We ran SevenNet-0+D3(BJ) (machine-learned potential) on a Bi-on-Mg substitution (Bi_Mg) in diopside (CaMgSi2O6) (1 in 4) and found that its substitution energy is 5.97 eV.

We ran SevenNet-0+D3(BJ) (machine-learned potential) on Ta2O5 in Cm and found that its ΔE_f is -2.82 eV per atom. In experiments on Ta2O5 (β, orthorhombic), the formation enthalpy is -2047.3 kJ/mol.

We ran MACE-MPA-0 (machine-learned potential) on InGaAlAs3 in Imm2 and found that its polycrystalline shear modulus in the Voigt-Reuss-Hill approximation is 26.68 GPa and its modulus of elasticity (Hill average) is 70.00 GPa.

We ran rev-vdW-DF2 on a 2D slab of SnGeSeTe in Pm (3 layers) (remark: doubtful) and found that its ionization potential is 3.87 eV.

When Sr2Ca2SiGe in Pmn21 is calculated with DFT (PBEsol), the a is 4.900 Å, the lattice parameter b is 8.008 Å, the unit-cell edge length c is 9.045 Å, the calculated density is 3.332 g/cm³, the ⟨d_NN⟩ is 3.094 Å and the shortest interatomic distance is 3.015 Å.

When a (001)-oriented Zr3CN2 surface in I4/mmm (20.8 Å film) is calculated with DFT (PBEsol), the ⟨d_NN⟩ is 2.262 Å, the separation of the film's two opposite outermost atomic planes is 18.46 Å and the shortest interatomic distance is 2.164 Å.

When a (100)-oriented ZnSiO3 surface in C2/m (11.8 Å film) is calculated with DFT (PBE) (remark: doubtful: it includes the strain energy of another functional's geometry), the surface energy σ is 1.41 J m-2.

We ran DFT (PBEsol) on HfZrTi2Ge4Si4 in C2 and found that its ΔE_f is -0.57 eV per atom.

When 4H-SiC is calculated with PBE0@PBE, the calculated lowest direct bandgap is 5.042 eV. Experiment gives SiC (3C, F-43m) a smallest direct gap of 6.0 eV (298 K).

When a neutral Cu vacancy defect (v_Cu) (14-fold site) in NiCu3Al4 in Pmmm (32-atom cell) is calculated with DFT (PBEsol), the density of states within about 0.4 eV of the Fermi energy is 0.224 states/eV per atom.

We ran DFT (PBE) on LiFeAs in P4/nmm and found that its density of states within about 0.2 eV of the Fermi energy is 0.588 states/eV per atom, its degree of spin polarisation around E_F is -47.65 % and its largest local magnetic moment (spin contribution) is 0.382 Bohr magnetons.

We ran DFT-LDA on Ni2ZnCu in Fm-3m and found that its ΔE_f is -0.14 eV per atom.

When CoZn in P63/mmc is calculated with DFT (PBE), the calculated band-gap energy is 0.00 eV.

When a neutral H interstitial (H_i) in KYPt2P2 in Pmm2 (24-atom cell, from the pure elements) is calculated with PET-MAD-S 1.6 (machine-learned potential), the defect formation enthalpy ΔH_f is 0.40 eV.

We ran revPBE+D3(BJ) on K3Zn2HgSb3 in R32 and found that its mixing energy relative to KHgSb and KZnSb in the P-6m2 structure is 3.375 meV per atom.

We ran r2SCAN meta-GGA on a (10-11)-oriented GeSb2Se2Te2 surface in R-3m (10.6 Å film) and found that its electron affinity χ is 4.39 eV.

When a 2D slab of Ga6Se3Te2S is calculated with DFT (PBEsol) (remark: doubtful), the electron affinity χ is 3.64 eV.

When a neutral C vacancy defect (v_C) in Re2C in P63/mmc (24-atom cell, C-rich) is calculated with MACE-MPA-0 (machine-learned potential), the defect formation enthalpy ΔH_f is 0.74 eV.

When TaNbMoCo9 in R3m is calculated with DFT (PBE) (remark: doubtful: it includes the strain energy of another functional's geometry), the ΔE_f is -0.13 eV per atom.

We ran DFT (PBEsol) on La3Mg in Pm-3m and found that its density of states within about 0.2 eV of the Fermi energy is 1.282 states/eV per atom.

We ran DFT (PBE) on a (0001)-oriented trigonal Te surface in P3121 (17.9 Å film) (remark: doubtful: it includes the strain energy of another functional's geometry) and found that its surface energy σ is 0.28 J m-2.

When Ta substituting for Hf in HfSiC2 in R3m (1 in 7) is calculated with r2SCAN meta-GGA, the a is 3.286 Å, the unit-cell edge length c is 16.66 Å, the average of the 4 shortest interatomic distances from the doping site is 2.047 Å and the relative change in volume per atom is -0.900 %.

When SnGe2N4 in P21/m is calculated with r2SCAN meta-GGA, the mixing energy relative to Ge3N4 and Sn3N4 in the P63/m structure is 38.41 meV per atom.

We ran BLYP on Ca2Mg2OF6 in Pmmn (remark: doubtful: it includes the strain energy of another functional's geometry) and found that its mixing energy relative to Mg4OF6 and Ca4OF6 in the P42/nmc structure is 33.16 meV per atom.